{"formula": "ordered Al₀.₅In₀.₅O", "sg": "#107", "case": "uniaxial strain ε = +1% along [110]", "xc": "GGA-PBEsol", "lowest optical-branch frequency at the BZ center (negative for an imaginary mode) [cm^-1]": 196.8, "mean clamped-ion dielectric constant": 4.866, "polarization-averaged long-wavelength refractive index": 2.206}
{"formula": "SiGeO4", "sg": "Cc", "case": "-0.8% biaxial strain in the (001) plane", "xc": "r2SCAN meta-GGA", "average volume per atom [Å3/atom]": 15.3}
{"formula": "Bi₂Te₂Se", "sg": "#8", "xc": "DFT-LDA", "remark": "doubtful: it includes the strain energy of another functional's geometry", "ΔE_mix vs. R3̄m Bi₂Te₃ and R3̄m Bi₂Se₃ [meV atom⁻¹]": 10.36}
{"formula": "Cs₄TlI₄Cl", "sg": "#79", "case": "uniaxial strain ε = +1.6% along [100]", "xc": "HSE06 hybrid DFT", "average volume per atom [Å3/atom]": 54.9}
{"formula": "Mo₂N", "sg": "#194", "xc": "PET-MAD-S 1.6 (machine-learned potential)", "lowest optical-branch frequency at the BZ center (negative for an imaginary mode) [cm^-1]": 85.78}
{"formula": "BaGaH₅", "sg": "#216", "xc": "GGA-PBEsol", "remark": "without LO-TO splitting", "highest optical phonon frequency at Γ [cm^-1]": 1755}
{"formula": "CdPb₄S₅", "sg": "#71", "xc": "AK13", "calculated direct gap E_g,dir [eV]": 1.957}
{"formula": "Mg₃Te₂Se", "sg": "#71", "xc": "PBEsol+D3(BJ)", "formation energy from the elements [eV/atom]": -0.97}
{"formula": "NbRh3", "sg": "Pm-3m", "case": "-3% biaxial strain in the (111) plane, other dimensions held", "xc": "r2SCAN meta-GGA", "remark": "doubtful", "elastic strain energy [meV atom⁻¹]": 60.88}
{"formula": "In₃AuP₄", "sg": "#121", "xc": "MS-PBEl", "density of electronic states g(E) within roughly 0.2 eV on either side of the Fermi level [states/eV per atom]": 0.518}
{"formula": "Mo₂H", "sg": "#141", "xc": "PET-MAD-S 1.6 (machine-learned potential)", "incompressibility [GPa]": 206}
{"formula": "CaMg₅As₄", "sg": "#164", "case": "biaxially strained by -4.5% in the (101̄0) plane, cell otherwise fixed", "xc": "MACE-MPA-0 (machine-learned potential)", "elastic strain energy [meV atom⁻¹]": 37.94, "half-trace of the in-plane stress tensor (compression negative) [GPa]": -6.592}
{"formula": "Mg₃Au₂Cu", "sg": "#65", "xc": "vdW-DF-cx", "formation energy from the elements [eV/atom]": -0.44}
{"formula": "In₂Ga₂AlSb₅", "sg": "#119", "xc": "PET-OMAD-S (machine-learned potential)", "C44 [GPa]": 30.07, "VRH Poisson's ratio": 0.278, "estimated Vickers hardness (empirical correlation) [GPa]": 3.461, "polycrystalline longitudinal elastic wave velocity v_l [km s⁻¹]": 3.720, "polycrystalline transverse sound velocity [km s⁻¹]": 2.063, "θ_D^el [K]": 217.8}
{"formula": "Pb₄SSe₂Te", "sg": "#160", "case": "under an applied pressure of 1.5 GPa", "xc": "HSE06 hybrid DFT", "unit-cell parameter a [Å]": 4.345, "unit-cell parameter c [Å]": 42.59, "ρ [g/cm^3]": 8.200, "average nearest-neighbor distance [Å]": 3.046, "shortest S–neighbor distance in the first coordination shell [Å]": 2.984, "largest S–ligand distance in the first coordination shell [Å]": 2.988}
{"formula": "Be2SnGeP4", "sg": "I-4", "xc": "PET-OMat-S+D3(BJ) (machine-learned potential)", "remark": "without LO-TO splitting", "highest optical phonon frequency at Γ [cm^-1]": 632}
{"formula": "Cs₂SiCl₆", "sg": "#225", "xc": "HSE06 hybrid DFT", "calculated band-gap energy [eV]": 4.73}
{"formula": "Ag3Al2GaSe6", "sg": "P31m", "xc": "r2SCAN meta-GGA", "formation energy from the elements [eV/atom]": -0.56}
{"formula": "Hf₄NbMoC₆", "sg": "#12", "xc": "r2SCAN meta-GGA", "lowest optical-branch frequency at the BZ center (negative for an imaginary mode) [cm^-1]": 97.49}
{"formula": "BiSbAs2", "sg": "R3m", "case": "+1% uniaxial strain along [1-100], other dimensions held", "xc": "optPBE-vdW", "density of electronic states g(E) within roughly 0.2 eV on either side of the Fermi level [states/eV per atom]": 0.160, "elastic strain energy [meV atom⁻¹]": 0.662, "uniaxial stress (tension positive) [GPa]": 0.732}
{"formula": "Mn₂Fe", "sg": "#15", "xc": "PET-OMat-S (machine-learned potential)", "formation energy from the elements [eV/atom]": -0.02}
{"formula": "CoRh2Zn", "sg": "P4/mmm", "xc": "HSE06 hybrid DFT", "formation energy from the elements [eV/atom]": -0.46}
{"formula": "In2GaAlN4", "sg": "P-42m", "case": "-2% biaxial strain in the (001) plane", "xc": "GGA-PBEsol", "average volume per atom [Å3/atom]": 12.8}
{"formula": "ScAgNiSn", "sg": "#216", "xc": "PET-OMat-S (machine-learned potential)", "modulus of rigidity (Hill average) [GPa]": 26.29, "E_Hill [GPa]": 72.82, "C11 [GPa]": 116.7, "C12 [GPa]": 99.78, "C44 [GPa]": 53.60, "VRH Poisson's ratio": 0.385}
{"formula": "Cd₃Zn₃S₅Se", "sg": "#156", "xc": "r2SCAN meta-GGA", "remark": "without LO-TO splitting", "highest optical phonon frequency at Γ [cm^-1]": 337}
{"formula": "LaAg₂Si₂", "sg": "#139", "xc": "HSE06 hybrid DFT", "lowest optical-branch frequency at the BZ center (negative for an imaginary mode) [cm^-1]": 100.1}
{"formula": "In₂Ga₃SbAs₄", "sg": "#160", "xc": "PET-MAD-S 1.6 (machine-learned potential)", "modulus of rigidity (Hill average) [GPa]": 30.29, "E_Hill [GPa]": 76.80, "C11 [GPa]": 95.89, "C12 [GPa]": 33.78, "C13 [GPa]": 30.36, "C33 [GPa]": 117.0}
{"formula": "CsBrF₂", "sg": "#166", "xc": "r2SCAN meta-GGA", "lowest optical-branch frequency at the BZ center (negative for an imaginary mode) [cm^-1]": 51.81}
{"formula": "antiperovskite Ca₃SnO", "case": "biaxially strained by +2.25% in the (110) plane, cell otherwise fixed", "xc": "HSE06 hybrid DFT", "remark": "without LO-TO splitting", "highest optical phonon frequency at Γ [cm^-1]": 278}
{"formula": "GaNbO₄", "sg": "#82", "xc": "RPA@r²SCAN", "formation energy from the elements [eV/atom]": -2.35}
{"formula": "Rb₃BAs₂", "sg": "#15", "case": "under an applied pressure of 1.5 GPa", "xc": "GW (G0W0@PBEsol)", "calculated direct gap E_g,dir [eV]": 2.948}
{"formula": "K2BaSrI6", "sg": "C2/m", "xc": "PET-OMat-S (machine-learned potential)", "formation energy from the elements [eV/atom]": -1.77}